Simulation summary

## cyclo[C(CHC)CH(O)CHCHCHCH] adsorbed on Ru(10-11)
rev-vdW-DF2 results
d_min(C–Ru), adsorbate C to surface Ru: 2.03 Å
d_min(O–Ru), adsorbate O to surface Ru: 2.11 Å
longest C–C bond in the adsorbed species: 1.53 Å
C-O bond length of the adsorbed species: 1.45 Å

## EtCOOH adsorbed on bare RuAl(110), molecular adsorption, coverage 1.00 nm⁻²
rev-vdW-DF2 results
d_min(C_ads-Ru_surf): 2.08 Å